| formula | space group | method | remark | mixing energy relative to Co5Al3 and Ni5Al3 in the Cmmm structure [meV atom⁻¹] |
|---|---|---|---|---|
| orthorhombic Al3NiCo4 | Cmmm, No. 65 | SevenNet-0 (machine-learned potential) | doubtful: the cell and its end members may not have kept one structure | 23.06 |